{"compound": "near-interface O vacancy in HfO2/Si(001)", "system": "1.1 Å into the amorphous HfO2 from interface 1, the upper (001) face of Si against HfO2, total charge +2, reaction: H in the O vacancy + H on a nearby anion → the vacancy + H2", "method": "HISS + transition-state theory with a kT/h prefactor", "remark": "one path at one site in one model; not checked against measurements", "log10 k_f (k_f in s⁻¹, ZPE-corrected) at 125 °C": -25.1, "log10 k_f (k_f in s⁻¹, ZPE-corrected) at 400 °C": -9.3}
{"compound": "m-ZrO2(-111) (bare, then O exchanged for 2 Br, 5.3/nm²)", "system": "recoil ejection of ZrBr2 from the surface, Zr at z_top − 1.93 Å (z_top = highest atom), ZrBr2 kicked as one unit along the outward normal, bonded to the surface via 2 Zr-O and 2 Zr-Br, A = 1.33 nm², T = 0 K", "method": "r²SCAN+rVV10 on r²SCAN geometries", "remark": "not checked against measurements", "unrelaxed removal energy of neutral ZrBr2 (all atoms fixed) [eV]": 11.38}
{"compound": "Pbca Hf0.5Zr0.5O2 with 6.25% La cation-site substitution, 1.56% compensating O-site vacancies and 1.56% uncompensated O-site vacancies", "system": "σ = 0, single SQS configuration, Hf15Zr15La2O62", "method": "r²SCAN+rVV10", "effective CN of La": 6.1, "mean La bond length [angstrom]": 2.413, "effective CN of Hf": 6.7, "mean Hf bond length [angstrom]": 2.134, "effective CN of Zr": 6.6, "mean Zr bond length [angstrom]": 2.146}
{"compound": "HfO2(-111) (monoclinic, clean surface)", "system": "Mo atom (bonded to O and 4 Cl, and to O of the surface) of intact adsorbed MoOCl4, areal coverage of 0.76 per square nanometer", "method": "HSE06 ΔSCF on r²SCAN+rVV10 geometries", "remark": "its lab check passed, but had no case like this; its calibration, in a metal, may not carry over; less sure, as electrons probably drifted into a level that the hole pulls down; functionals disagree widely; less sure for a transition metal in a compound", "E_B(Mo 3d5/2) (adsorbate-free surface E_vac = 0, calibrated to one experimental line) [eV]": 238.77}